With r2SCAN+rVV10, we obtain for antipolar orthorhombic Pbca HfO₂ with a carbon cation fraction of 12.5% (stress-free, one quasi-random Hf28C4O64 cell) (remark: not checked against measurements) a shortest edge of the pseudocubic cell of 5.025 Å, a middle edge of the pseudocubic cell of 5.061 Å and a longest edge of the pseudocubic cell of 5.221 Å. With r2SCAN + SOC + Boltzmann transport with a constant mean free path, we obtain for Pt1 S1 Sb1 (P2₁3, cubic) (r2SCAN structure) (remark: not checked against measurements) a transverse orbital magnetoresistance Δρ/ρ (averaged over three axes, with field times mean free path at 100 T nm) of 2.3 %, a transverse orbital magnetoresistance Δρ/ρ (averaged over three axes, with field times mean free path at 1000 T nm) of 63 %, a longitudinal orbital magnetoresistance Δρ/ρ (averaged over three axes, with field times mean free path at 100 T nm) of 0.67 % and a longitudinal orbital magnetoresistance Δρ/ρ (averaged over three axes, with field times mean free path at 1000 T nm) of 12 %. With RPBE//r2SCAN+rVV10, we obtain for the etch reaction LaF3(s) + CH3CN(g) → LaF3(CH3CN)(g) of bulk solid LaF₃ (P-3c1) (remark: only r2SCAN+rVV10 has a lab check's verdict) an overall reaction energy per atom removed of 1.65 eV. Calculations on the reaction CH3C(CH)OH* → CH3C(CH)O* + H* on Al/Rh-terminated RhAl(110) with r2SCAN+rVV10//rev-vdW-DF2 (remark: the same calculation in rev-vdW-DF2 missed its lab check) yield an activation barrier from the adsorbed reactant of 0.52 eV. With RPBE//rev-vdW-DF2, we obtain for the reaction Si2H6* → 2 SiH3* on Si-terminated hexagonal MoSi2(10-11) (remark: the saddle is mainly another motion than the bond's breaking) an energy of the transition state relative to the gas-phase reactant of 1.30 eV. Calculations on a Mo atom (bonded to 6 F) of intact adsorbed MoF6 on Mo(110), with half a layer of O in threefold hollows (2×1) (coverage 0.89 per nm²) with PBEsol ΔSCF on r2SCAN+rVV10 geometries (remark: its lab check passed, but had no case like this; partly dissociated, with a bond stretched by over 18%; at best metastable, as a reacted form is lower; a bond of the surface opens; about the mean of a spin-split line; less sure for a transition metal in a compound) yield a core-level Mo 3d5/2 binding energy (from the Fermi level, calibrated to one measured line) of 229.60 eV and a core-level Mo 3d5/2 binding-energy shift (relative to the substrate's own line) of 1.71 eV. With scalar-relativistic PBE0, we obtain for an isolated system of one neutral strontium atom and one neutral silver atom (lowest electronic state found, relative to the separate atoms) (remark: not checked against measurements) an interaction energy (0.7 Å apart) of 891.1 eV, an interaction energy (0.8 Å apart) of 540.0 eV, an interaction energy (0.9 Å apart) of 326.3 eV, an interaction energy (1 Å apart) of 201.3 eV, an interaction energy (1.1 Å apart) of 127.6 eV and an interaction energy (1.2 Å apart) of 82.61 eV. Calculations on trihydrido(trimethylamine)aluminium adsorbed on a full inhibitor layer of aniline (bound by aniline → C6H6N* + ½ H2; 1.9 per nm²) on bare Ru(0001) (1.57 nm² cell) with r2SCAN+rVV10 (remark: not checked against measurements) yield a molecular adsorption energy (negative if bound) of -3.78 eV.